First-principles data

[DFT-r2SCAN] rhombohedral TiBaO3 (R3m, no. 160), (11-20) surface plane: r2SCAN energy change on adsorption of H2 without dissociation = -0.13 eV
[DFT-r2SCAN] chalcopyrite InAgSe2, (102) surface plane: r2SCAN energy change on adsorption of H2 without dissociation = -0.05 eV
[DFT-r2SCAN] TaHfGe (I4/mmm, no. 139), (001) surface plane: r2SCAN energy change on adsorption of H2 without dissociation = -0.29 eV
[DFT-r2SCAN] Cd4SrGe2 (Cmmm, no. 65), (041) surface plane: r2SCAN energy change on adsorption of H2 without dissociation = -0.10 eV
[DFT-r2SCAN] PrGeSi (Imma), (001) surface: r2SCAN energy change on adsorption of H2 without dissociation = -0.13 eV
[DFT-r2SCAN] Dy3Nd (P63/mmc, no. 194), (0001) surface plane: r2SCAN energy change on adsorption of H2 without dissociation = -0.18 eV
[DFT-r2SCAN] In2Rb4S5 (P-1, no. 2), (100) surface plane: r2SCAN energy change on adsorption of H2 without dissociation = -0.07 eV
[DFT-r2SCAN] Ta3Mg5N8 (C2/m, no. 12), (221) surface plane: r2SCAN energy change on adsorption of H2 without dissociation = -0.07 eV
[DFT-r2SCAN] Sc6SbS4 (Cmcm, no. 63), (130) surface plane: r2SCAN energy change on adsorption of H2 without dissociation = -0.21 eV
[DFT-r2SCAN] Al2Ca3Si2 (Immm, no. 71), (001) surface plane: r2SCAN energy change on adsorption of H2 without dissociation = -0.07 eV
[DFT-r2SCAN] Ga6Co5Fe (Immm, no. 71), (001) surface plane: r2SCAN energy change on adsorption of H2 without dissociation = -0.57 eV
[DFT-r2SCAN] GaMgTb (P-62m, no. 189), (10-10) surface plane: r2SCAN energy change on adsorption of H2 without dissociation = -0.30 eV
[DFT-r2SCAN] orthorhombic TiGdO3, (100) surface plane: r2SCAN energy change on adsorption of H2 without dissociation = -0.13 eV
[DFT-r2SCAN] CuNbO3 (C2/m), (110) surface: r2SCAN energy change on adsorption of H2 without dissociation = -0.07 eV
[DFT-r2SCAN] NaCl-type BiLa, (110) surface plane: r2SCAN energy change on adsorption of H2 without dissociation = -0.18 eV
[DFT-r2SCAN] Ti3O3N2 (Cmcm, no. 63), (110) surface plane: r2SCAN energy change on adsorption of H2 without dissociation = -0.11 eV
[DFT-r2SCAN] Li2CuCoO4 (Imma), (110) surface: r2SCAN energy change on adsorption of H2 without dissociation = -0.12 eV
[DFT-r2SCAN] Nb5TiC4 (C2/m, no. 12), (100) surface plane: r2SCAN energy change on adsorption of H2 without dissociation = -0.21 eV
[DFT-r2SCAN] RuEu2H6 (Fm-3m, no. 225), (111) surface plane: r2SCAN energy change on adsorption of H2 without dissociation = -0.10 eV
[DFT-r2SCAN] ordered Hf0.25Zr0.75 (P63/mmc, no. 194), (20-21) surface plane: r2SCAN energy change on adsorption of H2 without dissociation = -0.50 eV
[DFT-r2SCAN] Y4GeN3 (P63/mmc), (21-30) surface: r2SCAN energy change on adsorption of H2 without dissociation = -0.22 eV
[DFT-r2SCAN] Zr3AlN2 (P63/mmc, no. 194), (10-10) surface plane: r2SCAN energy change on adsorption of H2 without dissociation = -0.28 eV
[DFT-r2SCAN] CdCu2SiS4 (Pmn21, no. 31), (110) surface plane: r2SCAN energy change on adsorption of H2 without dissociation = -0.06 eV
[DFT-r2SCAN] ZnCN2 (I-42d), (110) surface: r2SCAN energy change on adsorption of H2 without dissociation = -0.11 eV